- Ta2SSe3 (R3m): TPSS (remark: doubtful: the average over energy may be far from the value at the Fermi level itself, and can even change the other way) average DOS within approximately ±0.4 eV of the Fermi level 0.617 states/eV per atom
- MnFePt2 (Pmmm): DFT (r2SCAN) average DOS within approximately ±0.4 eV of the Fermi level 0.455 states/eV per atom, maximum spin magnetic moment on a single atom 3.947 μB
- WTa3O8 (Cmmm): DFT (r2SCAN) average DOS within approximately ±0.4 eV of the Fermi level 0.415 states/eV per atom
- InB2N3 (P3m1): DFT (LDA) average DOS within approximately ±0.4 eV of the Fermi level 0.200 states/eV per atom
- V2WMoSe8 (P-6m2), on the lattice of V2WMoS8: DFT (PBE) average DOS within approximately ±0.4 eV of the Fermi level 0.334 states/eV per atom, DOS spin polarization near E_F -13.89 %, maximum spin magnetic moment on a single atom 0.897 μB
- W3SnS6Se2 (Pm), +3% biaxial strain in the (001) plane: rev-vdW-DF2 average DOS within approximately ±0.4 eV of the Fermi level 0.186 states/eV per atom
- Ge3Si3P8 (Pm): DFT (LDA) (remark: doubtful) average DOS within approximately ±0.4 eV of the Fermi level 0.225 states/eV per atom
- Nb3WO8 (Cmmm), at 9 GPa: DFT (PBEsol) average DOS within approximately ±0.4 eV of the Fermi level 0.444 states/eV per atom
- WMo2ReSe8 (Pmm2), +1% biaxial strain in the (010) plane: optB88-vdW average DOS within approximately ±0.4 eV of the Fermi level 0.254 states/eV per atom, ΔE vs. the undeformed cell 2.259 meV/atom, ⟨σ_∥⟩ (tension positive) 1.512 GPa
- Cu6SbAsS8 (Pm), +2.4% biaxial strain in the (100) plane: rSCAN average DOS within approximately ±0.4 eV of the Fermi level 0.305 states/eV per atom
- Fe2Ge3Si (Fmm2), +1.5% shear strain between [001] and [010]: DFT (PBE) average DOS within approximately ±0.4 eV of the Fermi level 0.418 states/eV per atom, maximum spin magnetic moment on a single atom 1.323 μB
- HfTi3Si8 (C222), -1% biaxial strain in the (001) plane: DFT (PBEsol) average DOS within approximately ±0.4 eV of the Fermi level 0.325 states/eV per atom
- TaNb3S8 (P2/m), +2% biaxial strain in the (001) plane: vdW-DF-C09 average DOS within approximately ±0.4 eV of the Fermi level 0.523 states/eV per atom
- BaSrRuTiO6 (I-4m2): DFT (PBEsol) average DOS within approximately ±0.4 eV of the Fermi level 0.307 states/eV per atom, DOS spin polarization near E_F -43.26 %, maximum spin magnetic moment on a single atom 1.310 μB
- NbMo3S3Se2Te3 (Pm), +2.25% uniaxial strain along [100], other dimensions held: PBE+D3(BJ) (remark: doubtful) average DOS within approximately ±0.4 eV of the Fermi level 0.286 states/eV per atom
- Si2CGe (Cm), +2.4% uniaxial strain along [100]: GFN1-xTB (tight binding) average DOS within approximately ±0.4 eV of the Fermi level 0.130 states/eV per atom, ΔE vs. the undeformed cell 4.850 meV/atom, applied uniaxial stress (σ > 0 for tension) 3.829 GPa